Computed values

| Formula | System | Method | Remark | Base-10 logarithm of the unimolecular rate constant from the adsorbed state in s⁻¹ at 250 °C |
|---|---|---|---|---|
| amorphous SiO2 surface with an OH density of 4.1 nm⁻² | reaction O-H* + HfCp2Me2 → O-Hf(C5H5)Me2* + CpH (HfCp2Me2 = bis(cyclopentadienyl)dimethylhafnium), 1.45 nm² cell, gas at 10 Pa | transition-state theory on ωB97M-V//r2SCAN+rVV10 | r2SCAN+rVV10 missed its lab check on sticking probabilities; one patch of a glass that a learned potential made; the saddle may be that of another motion; the slab has a lower form; with estimated vibrations | -4.1 |